DFT results

Calculations on AlHCl/RhAl(110) with mixed Al/Rh termination with rev-vdW-DF2 (remark: a bond is so stretched that an adsorbate may be little more than its pieces) yield a minimum adsorbate–surface Al–Rh distance of 2.38 Å, a shortest aluminum-aluminum bond from adsorbate to surface of 2.92 Å, a minimum adsorbate–surface H–Rh distance of 1.64 Å and an Al–Cl bond length in the adsorbate of 2.10 Å. Calculations on Al* on Rh(111) with 9.9 pre-adsorbed AlCl* per nm² (1.01 nm² cell) with rev-vdW-DF2 (remark: the layer rearranges into a higher form than its reference, and a lower one may exist) yield a minimum adsorbate–surface Al–Rh distance of 2.43 Å.